Crystal & Symmetry & System & Functional & Remark & Result \\
\hline
Zn5CdMgO7 & R3m, No. 160 & neutral vacancy on the O sublattice (VO) (site 2 of 7), pure-element reservoirs, 42-atom supercell & MACE-MPA-0 (machine-learned potential) & - & defect formation energy 4.34 eV \\
AgW7(010) & Cmmm, No. 65 & film thickness 6.6 Å & r2SCAN & - & mean distance to the nearest neighbour 2.677 Å; distance between the film's outermost nuclei 4.645 Å; shortest distance between two atoms 2.617 Å \\
Ti2LaCaO6 & R32, No. 155 & neutral Ca-on-La antisite defect (CaLa), pure-element reservoirs, 40-atom supercell & LDA & doubtful: it includes the strain energy of another functional's geometry & defect formation energy 0.55 eV \\
Si11C & Pmm2, No. 25 & neutral vacancy on the Si sublattice (VSi) (site 7 of 7), 48-atom simulation cell & LDA & - & calculated gap between filled and empty levels 0.000 eV \\